First-principles data

Compound; Symmetry; System; Functional; Remark; Result
Ga2 Ru1 V5; P-4m2; neutral O in an interstitial position, 32-atom cell; BEEF-vdW; -; average DOS within approximately ±0.4 eV of the Fermi level 0.901 states/eV per atom
C3 Nb2 Zr2; R3m; -; vdW-DF3-opt1; -; average DOS within approximately ±0.4 eV of the Fermi level 0.498 states/eV per atom
C1 Mg1 Ti2 (11-20); R-3m; 7.7 Å film; r2SCAN+D3(BJ); doubtful: it includes the strain energy of another functional's geometry; specific surface energy 2.54 J/m2
Au1 Mg2 Rh1; P4/mmm; Cu incorporated on the Au sublattice, 1 in 8; DFT-PBEsol; -; average DOS within approximately ±0.4 eV of the Fermi level 0.298 states/eV per atom
Ag1 Ca2 Pd3; R-3m; neutral vacant Ag site, 24-atom cell; DFT (LDA); -; average DOS within approximately ±0.4 eV of the Fermi level 0.447 states/eV per atom
HfZr5Ga2O2; Amm2; -; DFT-r2SCAN; -; average distance between Hf and its 2 nearest neighbours 2.225 angstrom
As4 Ba3 Pt1; Immm; neutral He in an interstitial position, 40-atom cell, from the pure elements; PET-OMAD-S (machine-learned potential); -; formation energy 0.36 eV
Ce1 Cl1 Te1; -; (001) slab, about 8 Å thick; PBEsol+SOC; -; magnetization M 0.31 μB/atom
Ba2 Cd1 O6 Po1; Fm-3m; P incorporated on the Po sublattice, 1 in 4; DFT (LDA); doubtful: it includes the strain energy of another functional's geometry; substitutional energy -4.34 eV
In1 Nb1 V4; F-43m; neutral vacant Nb site, 24-atom cell; DFT-r2SCAN; -; average DOS within approximately ±0.4 eV of the Fermi level 1.078 states/eV per atom
Sc2Au3Ag; P4mm; -; DFT-r2SCAN; -; average DOS within approximately ±0.2 eV of the Fermi level 0.347 states/eV per atom
As1 Pd2 Te1 (11-20); P-6m2; 6.0 Å film; optB86b-vdW; doubtful: it includes the strain energy of another functional's geometry; specific surface energy 0.81 J/m2
Co1 Si4 Ti1; R-3m; -; SevenNet-l3i5 (machine-learned potential); -; lowest zone-center optical phonon frequency (negative if imaginary) 155.7 1/cm
Mg2 Pd1 Sc1; F-43m; -; DFT-HSE06; -; "average DOS within approximately ±0.2 eV of the Fermi level 0.608 states/eV per atom; avg. Fermi velocity vF 4.992 10⁵ m/s"
KCrS2; R3m; Pt substituting for Cr, 1 in 7; DFT-r2SCAN; -; "unit cell dimension a 3.649 angstrom; cell parameter along the c axis 21.41 angstrom; average distance from the impurity site to the 6 nearest atoms 2.480 angstrom; volume change per atom 0.456 %"
Hf3 Mo2 N6 Nb1; R3; Ta incorporated on the Nb sublattice, 1 in 4; r2SCAN+SOC; -; substitutional energy 0.08 eV